First-principles data

| Crystal | System | Functional | Remark | Isotropic hyperfine parameter a for In-115 [MHz] | Smallest-magnitude principal value of the ¹¹⁵In hyperfine tensor [MHz] | Principal ¹¹⁵In hyperfine coupling constant of intermediate magnitude [MHz] | Principal value of A(¹¹⁵In) with the largest magnitude [MHz] |
|---|---|---|---|---|---|---|---|
| amorphous InGaZnO4 with a low mass density of 5.24 g cm⁻³ | In atom (neighbours O at 2.07, 2.09, 2.20, 2.22 and 2.32 Å; nearest metal Zn at 2.82 Å; 5.71 Å from the defect) at an O vacancy holding one H (charge 0; as H on metal; the missing O was bonded to 1 In, 1 Ga and 1 Zn; nearest metals Zn at 2.1 Å, Ga at 2.2 Å, In at 2.3 Å, Zn at 2.8 Å and In at 3.0 Å) | LAK on r²SCAN geometries | not checked against measurements; a learned potential made the glass; the isotropic part lacks core polarization; this form is never the stable one in HSE06 | 43.5 | 43.0 | 43.2 | 44.2 |
| amorphous In-Zn mixed oxide with a molar In-to-Zn ratio of 1:1 | In atom (neighbours O at 2.08, 2.14, 2.15, 2.17 and 2.24 Å; nearest metal In at 3.16 Å; 2.18 Å from the defect) at an O vacancy (charge +1; the missing O was bonded to 4 In; nearest metals In at 1.9 Å, In at 2.2 Å, In at 2.7 Å, In at 2.7 Å and Zn at 3.1 Å) | HSE06 on r²SCAN geometries | not checked against measurements; a learned potential made the glass; it may ionize in a larger cell; this method's Ga and In couplings were 30 to 70% too small in two measured radicals; the isotropic part lacks core polarization; this form is never the stable one in HSE06 | 449 | 432 | 433 | 481 |
| amorphous In-Zn mixed oxide with a molar In-to-Zn ratio of 1:2 | In atom (neighbours O at 2.07, 2.12, 2.17 and 2.17 Å; nearest metal Zn at 3.09 Å; 1.96 Å from the defect) at an O vacancy (charge +1; the missing O was bonded to 4 In; nearest metals In at 1.9 Å, In at 2.0 Å, In at 2.5 Å, Zn at 2.9 Å and In at 3.0 Å) | LAK on r²SCAN geometries | not checked against measurements; a learned potential made the glass; it may ionize in a larger cell; the isotropic part lacks core polarization; this form is never the stable one in HSE06 | 656 | 624 | 629 | 714 |
| amorphous InGaZnO_x (In/Ga/Zn molar ratio 1/1/4) | In atom (neighbours O at 2.10, 2.12, 2.14, 2.24, 2.46 and 2.50 Å; nearest metal Zn at 3.05 Å; 4.4 Å from the defect) at an O vacancy (charge +1; the missing O was bonded to 1 In and 2 Zn; nearest metals Zn at 1.6 Å, Zn at 1.7 Å, Zn at 2.7 Å, In at 3.0 Å and In at 3.1 Å) | LAK on r²SCAN geometries | not checked against measurements; a learned potential made the glass; it may ionize in a larger cell; the isotropic part lacks core polarization; this form is never the stable one in HSE06 | 28.5 | 27.6 | 28.2 | 29.8 |
| amorphous InGaZnO_x (In/Ga/Zn molar ratio 1/1/2) | In atom (neighbours O at 2.09, 2.11, 2.30 and 2.37 Å; nearest metal Zn at 3.02 Å; 1.94 Å from the defect) with the most spin in its sphere at an O vacancy holding one H (charge 0; as H on metal; the missing O was bonded to 2 In and 2 Zn; nearest metals In at 1.9 Å, Zn at 2.0 Å, Zn at 2.2 Å, In at 2.7 Å and Zn at 3.5 Å) | DFT-r2SCAN | not checked against measurements; a learned potential made the glass; this method's Ga and In couplings were 30 to 70% too small in two measured radicals; the isotropic part lacks core polarization; this form is never the stable one in HSE06 | 5841 | 5730 | 5733 | 6060 |
| amorphous In-Zn mixed oxide with a molar In-to-Zn ratio of 2:1 | In atom (neighbours O at 2.08, 2.10, 2.13, 2.18 and 2.23 Å; nearest metal In at 3.12 Å; 4.67 Å from the defect) at an O vacancy (charge +1; the missing O was bonded to 3 In; nearest metals In at 1.5 Å, In at 1.9 Å, In at 3.4 Å, Zn at 3.5 Å and In at 3.5 Å) | HSE06 on r²SCAN geometries | not checked against measurements; a learned potential made the glass; it may ionize in a larger cell; this method's Ga and In couplings were 30 to 70% too small in two measured radicals; the isotropic part lacks core polarization; this form is never the stable one in HSE06 | 105 | 103 | 103 | 110 |
| amorphous InGaZnO_x (In/Ga/Zn molar ratio 2/1/2) | In atom (neighbours O at 2.06, 2.07, 2.13 and 2.13 Å; nearest metal Zn at 3.14 Å; 1.91 Å from the defect) at an O vacancy (charge +1; the missing O was bonded to 1 In, 1 Ga and 1 Zn; nearest metals Zn at 1.8 Å, In at 1.9 Å, Ga at 2.4 Å, Zn at 3.0 Å and In at 3.3 Å) | LAK on r²SCAN geometries | not checked against measurements; a learned potential made the glass; the isotropic part lacks core polarization; this form is never the stable one in HSE06 | 864 | 822 | 825 | 946 |
| amorphous In2O3 | In atom (neighbours O at 2.11, 2.13, 2.14, 2.14 and 2.25 Å; nearest metal In at 3.18 Å; 2.17 Å from the defect) at an O vacancy (charge +1; the missing O was bonded to 4 In; nearest metals In at 1.9 Å, In at 2.2 Å, In at 2.2 Å, In at 2.7 Å and In at 4.0 Å) | LAK on r²SCAN geometries | not checked against measurements; a learned potential made the glass; it may ionize in a larger cell; the isotropic part lacks core polarization; this form is never the stable one in HSE06 | 120 | 110 | 112 | 139 |
| amorphous InGaZnO_x (In/Ga/Zn molar ratio 4/2/3) | In atom (neighbours O at 2.03, 2.08, 2.09 and 2.54 Å; nearest metal Ga at 3.05 Å; 1.94 Å from the defect) with the most spin in its sphere at an O vacancy (charge +1; the missing O was bonded to 2 In and 2 Zn; nearest metals In at 1.9 Å, Zn at 2.2 Å, In at 2.3 Å, Zn at 2.6 Å and In at 3.4 Å) | DFT-r2SCAN | not checked against measurements; a learned potential made the glass; this method's Ga and In couplings were 30 to 70% too small in two measured radicals; the isotropic part lacks core polarization; this form is never the stable one in HSE06 | 2462 | 2385 | 2388 | 2614 |
| amorphous In-Ga mixed oxide with a molar In-to-Ga ratio of 1:1 | In atom (neighbours O at 2.03, 2.05, 2.13 and 2.17 Å; nearest metal Ga at 3.29 Å; 4.56 Å from the defect) at an O vacancy holding two H (charge +1; as H2; the missing O was bonded to 3 Ga; nearest metals Ga at 1.8 Å, Ga at 2.2 Å, Ga at 2.3 Å, Ga at 3.3 Å and In at 3.4 Å) | HSE06 on r²SCAN geometries | not checked against measurements; a learned potential made the glass; it may ionize in a larger cell; this method's Ga and In couplings were 30 to 70% too small in two measured radicals; the isotropic part lacks core polarization; this form is never the stable one in HSE06 | 49.1 | 48.3 | 48.4 | 50.5 |
| amorphous InGaZnO_x (In/Ga/Zn molar ratio 3/1/2) | In atom (neighbours O at 2.05, 2.06, 2.10 and 2.15 Å; nearest metal Zn at 3.22 Å; 5.03 Å from the defect) at an O vacancy (charge +1; the missing O was bonded to 2 In and 1 Ga; nearest metals In at 1.9 Å, In at 2.1 Å, Ga at 2.3 Å, In at 3.3 Å and In at 3.7 Å) | HSE06 on r²SCAN geometries | not checked against measurements; a learned potential made the glass; it may ionize in a larger cell; this method's Ga and In couplings were 30 to 70% too small in two measured radicals; the isotropic part lacks core polarization; this form is never the stable one in HSE06 | 61.8 | 60.6 | 61.0 | 63.7 |
| amorphous InGaZnO_x (In/Ga/Zn molar ratio 2/1/1) | In atom (neighbours O at 2.14, 2.19, 2.20, 2.22, 2.31 and 2.34 Å; nearest metal In at 3.30 Å; 4.3 Å from the defect) at an O vacancy (charge +1; the missing O was bonded to 3 In and 1 Zn; nearest metals In at 1.9 Å, Zn at 2.2 Å, In at 2.3 Å, In at 2.4 Å and Ga at 3.3 Å) | LAK on r²SCAN geometries | not checked against measurements; a learned potential made the glass; the isotropic part lacks core polarization; this form is never the stable one in HSE06 | 80.0 | 77.0 | 77.0 | 86.0 |
| amorphous InGaZnO_x (In/Ga/Zn molar ratio 2/3/1) | In atom (neighbours O at 2.13, 2.13, 2.14, 2.17 and 2.19 Å; nearest metal In at 3.22 Å; 4.53 Å from the defect) at an O vacancy (charge +1; the missing O was bonded to 2 Ga and 1 Zn; nearest metals Ga at 1.8 Å, Zn at 2.0 Å, In at 2.5 Å, Ga at 3.0 Å and Zn at 3.2 Å) | LAK on r²SCAN geometries | not checked against measurements; a learned potential made the glass; it may ionize in a larger cell; the isotropic part lacks core polarization; this form is never the stable one in HSE06 | 147 | 144 | 144 | 153 |
| amorphous In-Ga-Zn oxide (In:Ga:Zn = 1:4:1) | In atom (neighbours O at 2.00, 2.06, 2.07, 2.19 and 2.64 Å; nearest metal Ga at 3.27 Å; 4.62 Å from the defect) at an O vacancy holding two H (charge +1; as H2; the missing O was bonded to 1 In and 2 Ga; nearest metals Ga at 2.1 Å, In at 2.5 Å, Ga at 2.6 Å, Ga at 2.9 Å and Ga at 3.4 Å) | HSE06 on r²SCAN geometries | not checked against measurements; a learned potential made the glass; this method's Ga and In couplings were 30 to 70% too small in two measured radicals; the isotropic part lacks core polarization; this form is never the stable one in HSE06 | 75.0 | 73.0 | 73.0 | 78.0 |
| amorphous In-Zn mixed oxide with a molar In-to-Zn ratio of 1:3 | In atom (neighbours O at 2.05, 2.06 and 2.11 Å; nearest metal Zn at 3.16 Å; 1.77 Å from the defect) with the most spin in its sphere at an O vacancy (charge +1; the missing O was bonded to 2 In and 2 Zn; nearest metals In at 1.8 Å, In at 2.3 Å, Zn at 2.5 Å, Zn at 2.9 Å and Zn at 2.9 Å) | HSE06 on r²SCAN geometries | not checked against measurements; a learned potential made the glass; it may ionize in a larger cell; this method's Ga and In couplings were 30 to 70% too small in two measured radicals; the isotropic part lacks core polarization; this form is never the stable one in HSE06 | 2756 | 2678 | 2684 | 2906 |
| amorphous InGaZnO_x (In/Ga/Zn molar ratio 4/1/1) | In atom (neighbours O at 2.09, 2.09, 2.11, 2.24, 2.30 and 2.51 Å; nearest metal Zn at 3.23 Å; 2.45 Å from the defect) at interstitial H (charge 0; as H on metal; nearest metals Zn at 1.7 Å, In at 2.5 Å, In at 2.7 Å, Zn at 2.9 Å and In at 3.1 Å) | DFT-r2SCAN | a learned potential made the glass; the structure isn't a minimum in HSE06; this method's Ga and In couplings were 30 to 70% too small in two measured radicals; the isotropic part lacks core polarization; this form is never the stable one in HSE06 | -100 | -97.0 | -100 | -103 |
| amorphous In-Ga mixed oxide with a molar In-to-Ga ratio of 1:5 | In atom (neighbours O at 2.04, 2.08, 2.10, 2.18 and 2.19 Å; nearest metal Ga at 2.99 Å; 4.67 Å from the defect) at an O vacancy holding one H (charge 0; as H on metal; the missing O was bonded to 1 In and 2 Ga; nearest metals Ga at 1.8 Å, Ga at 2.0 Å, In at 2.1 Å, Ga at 3.6 Å and Ga at 3.6 Å) | DFT-r2SCAN | not checked against measurements; a learned potential made the glass; it may ionize in a larger cell; this method's Ga and In couplings were 30 to 70% too small in two measured radicals; the isotropic part lacks core polarization; this form is never the stable one in HSE06 | 213 | 212 | 213 | 214 |
| amorphous InGaZnO_x (In/Ga/Zn molar ratio 3/2/1) | In atom (neighbours O at 2.10, 2.11, 2.14, 2.19, 2.20 and 2.33 Å; nearest metal Ga at 3.01 Å; 4.39 Å from the defect) at interstitial H (charge 0; as H on metal; nearest metals Zn at 1.7 Å, Zn at 2.3 Å, Ga at 2.9 Å, Ga at 3.2 Å and Ga at 3.3 Å) | LAK on r²SCAN geometries | a learned potential made the glass; the structure isn't a minimum in HSE06; the isotropic part lacks core polarization; this form is never the stable one in HSE06 | 21.7 | 17.3 | 18.1 | 29.7 |
| amorphous In-Ga-Zn oxide (In:Ga:Zn = 1:2:1) | In atom (neighbours O at 2.05, 2.13, 2.16, 2.26 and 2.37 Å; nearest metal Ga at 2.79 Å; 2.13 Å from the defect) at an O vacancy (charge +1; the missing O was bonded to 1 In, 1 Ga and 1 Zn; nearest metals Ga at 1.9 Å, In at 2.1 Å, Zn at 2.1 Å, Zn at 3.4 Å and Ga at 3.5 Å) | LAK on r²SCAN geometries | not checked against measurements; a learned potential made the glass; the isotropic part lacks core polarization; this form is never the stable one in HSE06 | 1129 | 1081 | 1083 | 1224 |
| amorphous In-Zn mixed oxide with a molar In-to-Zn ratio of 1:5 | In atom (neighbours O at 2.06, 2.11, 2.19 and 2.19 Å; nearest metal Zn at 2.68 Å; 2.32 Å from the defect) with the most spin in its sphere at an O vacancy (charge +1; the missing O was bonded to 2 In and 2 Zn; nearest metals Zn at 2.0 Å, In at 2.3 Å, Zn at 2.5 Å, In at 2.9 Å and Zn at 3.3 Å) | DFT-r2SCAN | not checked against measurements; a learned potential made the glass; it may ionize in a larger cell; this method's Ga and In couplings were 30 to 70% too small in two measured radicals; the isotropic part lacks core polarization; this form is never the stable one in HSE06 | 1786 | 1756 | 1758 | 1844 |
| amorphous In-Ga mixed oxide with a molar In-to-Ga ratio of 3:1 | In atom (neighbours O at 2.10, 2.11, 2.12, 2.15 and 2.22 Å; nearest metal In at 3.16 Å; 2.55 Å from the defect) at an O vacancy (charge +1; the missing O was bonded to 4 In; nearest metals In at 2.0 Å, In at 2.3 Å, In at 2.6 Å, In at 3.4 Å and In at 3.9 Å) | HSE06 on r²SCAN geometries | not checked against measurements; a learned potential made the glass; it may ionize in a larger cell; this method's Ga and In couplings were 30 to 70% too small in two measured radicals; the isotropic part lacks core polarization; this form is never the stable one in HSE06 | 251 | 238 | 239 | 275 |
| amorphous InGaZnO_x (In/Ga/Zn molar ratio 2/2/1) | In atom (neighbours O at 2.10, 2.14, 2.15, 2.20, 2.20 and 2.62 Å; nearest metal Zn at 3.20 Å; 4.19 Å from the defect) at interstitial H (charge 0; as H on metal; nearest metals In at 2.3 Å, Ga at 2.3 Å, In at 2.4 Å, Ga at 2.4 Å and Ga at 2.9 Å) | HSE06 on r²SCAN geometries | a learned potential made the glass; this method's Ga and In couplings were 30 to 70% too small in two measured radicals; the isotropic part lacks core polarization; this form is never the stable one in HSE06 | 59.9 | 54.0 | 54.6 | 71.1 |
| amorphous In-Ga oxide (In:Ga = 1:2) | In atom (neighbours O at 2.11, 2.17 and 2.23 Å; H at 2.11 Å; nearest metal Ga at 3.19 Å; 2.07 Å from the defect) with the most spin in its sphere at an O vacancy holding one H (charge 0; as H on metal; the missing O was bonded to 1 In and 3 Ga; nearest metals Ga at 2.1 Å, In at 2.1 Å, Ga at 2.3 Å, Ga at 2.4 Å and Ga at 3.3 Å) | HSE06 on r²SCAN geometries | not checked against measurements; a learned potential made the glass; this method's Ga and In couplings were 30 to 70% too small in two measured radicals; the isotropic part lacks core polarization; this form is never the stable one in HSE06 | 7052 | 6971 | 6972 | 7214 |